Simulation summary

1. ordered Ca₂Pd₂Mg₀.₅Zn₀.₅ [C2/m]: PET-OMat-S (machine-learned potential) lowest optical phonon at the zone centre (negative if imaginary) 64.74 cm⁻¹
2. TiCrNiAl [F4̄3m]: LAK net moment 1.3 μB/atom
3. VZn5 [Cmmm]: HSE06 elastic Debye temperature 380.0 K
4. NbRu3Si4 [R3], on the lattice of NbCo3Si4: r²SCAN density of states within about 0.2 eV of the Fermi level 0.460 states/eV per atom